First-principles data

When the gas-phase silylation SiBr4 + SiHCl3 → SiBr3SiCl3 + HBr is calculated with PW6B95-D3(BJ)//ωB97X-D3(BJ) (remark: not checked against measurements), the activation enthalpy at 298 K (from separated reactants, singlet path) is 260.7 kJ/mol.
We ran ωB97M-V//ωB97X-D3(BJ) on the gas-phase conversion of GeH₂(OH)₂ to GeH(OH)₃ via protonolysis by H₂O with release of H₂ (remark: this method missed its lab check on activation energies) and found that its activation enthalpy at 298 K (from separated reactants, singlet path) is 147.0 kJ/mol.
We ran PBE0-D3(BJ)//ωB97X-D3(BJ) on the gas-phase protolysis WBr2F3 + HF → WBrF4 + HBr (remark: the same calculation in ωB97M-V missed its lab check on activation energies; the saddle lies below the separated products; strong spin-orbit coupling is left out) and found that its activation enthalpy at 298 K (from separated reactants, doublet path) is -16.8 kJ/mol.
We ran ωB97M-V//ωB97X-D3(BJ) on the oxidative addition reaction MoCl₄ + H₂S → MoH(SH)Cl₄ in the gas phase (remark: this method missed its lab check on activation energies; the saddle lies below the product) and found that its activation enthalpy at 298 K (from separated reactants, singlet path) is 131.5 kJ/mol.
We ran PBE0-D3(BJ)//ωB97X-D3(BJ) on the gas-phase conversion of Si(NH₂)₃(OCH₃) to Si(NH₂)₄ via protonolysis by NH₃ with release of CH₃OH (remark: the same calculation in ωB97M-V missed its lab check on activation energies) and found that its activation enthalpy at 298 K (from separated reactants, singlet path) is 100.3 kJ/mol.
We ran ωB97M-V//ωB97X-D3(BJ) on the oxidative addition reaction IrH(PF₃)₃ + CH₃OH → IrH₂(CH₃O)(PF₃)₃ in the gas phase (remark: this method missed its lab check on activation energies; the saddle lies below the product; strong spin-orbit coupling is left out) and found that its activation enthalpy at 298 K (from separated reactants, singlet path) is 88.4 kJ/mol.
When the gas-phase conversion of AlH(CH₃)₂ to Al(CH₃S)(CH₃)₂ via protonolysis by CH₃SH with release of H₂ is calculated with CCSD(T)//ωB97X-D3(BJ) (remark: the same calculation in ωB97M-V missed its lab check on activation energies), the activation enthalpy at 298 K (from separated reactants, singlet path) is -3.5 kJ/mol.
When the gas-phase protolysis TiH(CH3)Cp2 + H2 → TiH2Cp2 + CH4 is calculated with PW6B95-D3(BJ)//ωB97X-D3(BJ) (remark: the same calculation in ωB97M-V missed its lab check on activation energies; part of the path wasn't followed, so the barrier may be higher), the activation enthalpy at 298 K (from separated reactants, singlet path) is 33.3 kJ/mol.
When the gas-phase ligand exchange MoHCp(CO)3 + AlCl3 → MoCpCl(CO)3 + AlHCl2 is calculated with PW6B95-D3(BJ)//ωB97X-D3(BJ) (remark: not checked against measurements; the saddle lies below the separated products), the activation enthalpy at 298 K (from separated reactants, singlet path) is 59.7 kJ/mol.
We ran PW6B95-D3(BJ)//ωB97X-D3(BJ) on the gas-phase abstraction Rh(EtCp)(cod) + CH3 → Rh(cyclo[C(CHCH3)CHCHCHCH])(cod) + CH4 (cod: 1,5-cyclooctadiene) (remark: the same calculation in ωB97M-V missed its lab check on activation energies) and found that its activation enthalpy at 298 K (from separated reactants, doublet path) is 27.7 kJ/mol.
When the oxidative addition reaction Co(CH₂CHCH₂)(CO)₂ + CH₄ → CoH(CH₂CHCH₂)(CH₃)(CO)₂ in the gas phase is calculated with CCSD(T)//ωB97X-D3(BJ) (remark: the same calculation in ωB97M-V missed its lab check on activation energies; a large T1 diagnostic; its basis overbinds saddles with such heavy atoms, so the barrier is probably too low), the activation enthalpy at 298 K (from separated reactants, singlet path) is 102.6 kJ/mol.
When the gas-phase abstraction GaF3 + SiCl3 → GaF2 + SiCl3F is calculated with ωB97M-V//ωB97X-D3(BJ) (remark: this method missed its lab check on activation energies), the activation enthalpy at 298 K (from separated reactants, doublet path) is -26.2 kJ/mol.
When the gas-phase protolysis GeH4 + (CH3)3CNH2 → GeH3NHC(CH3)3 + H2 is calculated with PW6B95-D3(BJ)//ωB97X-D3(BJ) (remark: the same calculation in ωB97M-V missed its lab check on activation energies), the activation enthalpy at 298 K (from separated reactants, singlet path) is 192.9 kJ/mol.
When the gas-phase ligand exchange Mo(CH2CHCH2)4 + Al(CH3)3 → Mo(CH2CHCH2)3(CH3) + Al(CH2CHCH2)(CH3)2 is calculated with ωB97M-V//ωB97X-D3(BJ) (remark: not checked against measurements; part of the path wasn't followed, so the barrier may be higher), the activation enthalpy at 298 K (from separated reactants, singlet path) is 85.0 kJ/mol.
When the gas-phase conversion of AlCl₃ to Al(PH₂)Cl₂ via protonolysis by PH₃ with release of HCl is calculated with CCSD(T)//ωB97X-D3(BJ) (remark: the same calculation in ωB97M-V missed its lab check on activation energies; the saddle lies below the separated products), the activation enthalpy at 298 K (from separated reactants, singlet path) is 95.5 kJ/mol.
When the gas-phase conversion of Ta(CH₃)₃Cl₂ to Ta(CH₃O)(CH₃)₃Cl via protonolysis by CH₃OH with release of HCl is calculated with r2SCAN-D4//ωB97X-D3(BJ) (remark: the same calculation in ωB97M-V missed its lab check on activation energies), the activation enthalpy at 298 K (from separated reactants, singlet path) is 7.0 kJ/mol.
When the gas-phase conversion of Sn(CH₃)(OH)₃ to Sn(OH)₄ via protonolysis by H₂O with release of CH₄ is calculated with PBE0-D3(BJ)//ωB97X-D3(BJ) (remark: the same calculation in ωB97M-V missed its lab check on activation energies), the activation enthalpy at 298 K (from separated reactants, singlet path) is 119.2 kJ/mol.
When the gas-phase ligand exchange NiCl2 + SiH3N(CH3)2 → Ni(N(CH3)2)Cl + SiH3Cl is calculated with r2SCAN-D4//ωB97X-D3(BJ) (remark: not checked against measurements; the saddle lies below the separated products), the activation enthalpy at 298 K (from separated reactants, triplet path) is -6.8 kJ/mol.
When the gas-phase silylation MoH2(EtCp)2 + SiH4 → MoH2(EtCp)(SiH3) + EtCpH (EtCpH: 1-ethylcyclopentadiene) is calculated with r2SCAN-D4//ωB97X-D3(BJ) (remark: not checked against measurements; the saddle lies below the separated products; part of the path wasn't followed, so the barrier may be higher), the activation enthalpy at 298 K (from separated reactants, singlet path) is 150.9 kJ/mol.
When the gas-phase abstraction Ti(N(CH3)2)2Cl2 + OH → Ti(CH3NCH2)(N(CH3)2)Cl2 + H2O is calculated with ωB97M-V//ωB97X-D3(BJ) (remark: this method missed its lab check on activation energies), the activation enthalpy at 298 K (from separated reactants, doublet path) is -103.3 kJ/mol.
When the gas-phase reaction of (η5-C5H5)Ni(NO) with CH₃OH to form Ni(CH₃O)(NO) and C5H6 is calculated with PW6B95-D3(BJ)//ωB97X-D3(BJ) (remark: the same calculation in ωB97M-V missed its lab check on activation energies; the saddle lies below the separated products; spin-contaminated), the activation enthalpy at 298 K (from separated reactants, singlet path) is 114.4 kJ/mol.
When the gas-phase abstraction by NH₂ from Sc(N(CH₃)₂)3, giving Sc(CH₃NCH₂)(N(CH₃)₂)2 + NH₃ is calculated with PBE0-D3(BJ)//ωB97X-D3(BJ) (remark: the same calculation in ωB97M-V missed its lab check on activation energies; the saddle lies below the separated products), the activation enthalpy at 298 K (from separated reactants, doublet path) is -135.7 kJ/mol.
When the gas-phase ligand-exchange reaction B(CH₃)₃ + SiCl(CH₃)₃ → BCl(CH₃)₂ + Si(CH₃)₄ is calculated with PBE0-D3(BJ)//ωB97X-D3(BJ) (remark: not checked against measurements), the activation enthalpy at 298 K (from separated reactants, singlet path) is 171.8 kJ/mol.
We ran r2SCAN-D4//ωB97X-D3(BJ) on the addition reaction OsO₄ + HBr → OsO₃(OH)Br in the gas phase (remark: not checked against measurements) and found that its activation enthalpy at 298 K (from separated reactants, singlet path) is 60.5 kJ/mol.
We ran ωB97M-V//ωB97X-D3(BJ) on the gas-phase abstraction Rh(C2H4)2(acac) + Br → Rh(CH3C(O)CHC(CH2)O)(C2H4)2 + HBr (acac: acetylacetonate) (remark: this method missed its lab check on activation energies) and found that its activation enthalpy at 298 K (from separated reactants, doublet path) is 39.7 kJ/mol.
We ran r2SCAN-D4//ωB97X-D3(BJ) on the gas-phase ligand exchange SiH(N(CH3)2)3 + Zn(C2H5)2 → SiH(CH2CH3)(N(CH3)2)2 + Zn(N(CH3)2)(C2H5) (remark: not checked against measurements) and found that its activation enthalpy at 298 K (from separated reactants, singlet path) is 80.5 kJ/mol.
We ran CCSD(T)//ωB97X-D3(BJ) on the gas-phase abstraction SiCl(CH3)3 + O → SiCl(CH2)(CH3)2 + OH (remark: the same calculation in ωB97M-V missed its lab check on activation energies) and found that its activation enthalpy at 298 K (from separated reactants, triplet path) is 32.1 kJ/mol.
We ran PBE0-D3(BJ)//ωB97X-D3(BJ) on the gas-phase oxidative addition RhCl3 + CH3CH2I → Rh(C2H5)Cl3I (remark: the same calculation in ωB97M-V missed its lab check on activation energies; a ground state's spin is unsure; backside and radical paths weren't searched) and found that its activation enthalpy at 298 K (from separated reactants, singlet path) is 10.1 kJ/mol.
We ran ωB97M-V//ωB97X-D3(BJ) on the gas-phase protolysis Pt(CH3)2CpF + HF → Pt(CH3)CpF2 + CH4 (remark: this method missed its lab check on activation energies; part of the path wasn't followed, so the barrier may be higher) and found that its activation enthalpy at 298 K (from separated reactants, singlet path) is 151.6 kJ/mol.
We ran PW6B95-D3(BJ)//ωB97X-D3(BJ) on the gas-phase protolysis SiHCl3 + HBr → SiHBrCl2 + HCl (remark: the same calculation in ωB97M-V missed its lab check on activation energies) and found that its activation enthalpy at 298 K (from separated reactants, singlet path) is 147.5 kJ/mol.
When the protolysis reaction HfCl₄(g) + (CH₃)₂NNH₂(g) → Hf(CH₃N(CH₃)NH)Cl₃(g) + HCl(g) is calculated with PBE0-D3(BJ)//ωB97X-D3(BJ) (remark: the same calculation in ωB97M-V missed its lab check on activation energies; the saddle lies below the separated products), the activation enthalpy at 298 K (from separated reactants, singlet path) is 8.7 kJ/mol.
We ran PW6B95-D3(BJ)//ωB97X-D3(BJ) on the gas-phase protolysis Ru(MeCp)2 + HI → Ru(MeCp)I + MeCpH (MeCpH: 1-methylcyclopentadiene) (remark: the same calculation in ωB97M-V missed its lab check on activation energies; the saddle lies below the separated products) and found that its activation enthalpy at 298 K (from separated reactants, singlet path) is 98.1 kJ/mol.